We ran PBE+D3(BJ) on neutral antisite bismuth on the tellurium sublattice (BiTe) (site 3 of 6) in Bi5SbTe9 (space group Cm, monoclinic) (30-atom host supercell) (remark: doubtful) and found that its total spin moment per cell is 0.007 Bohr magnetons and its highest spin moment of any atom is 0.001 Bohr magnetons.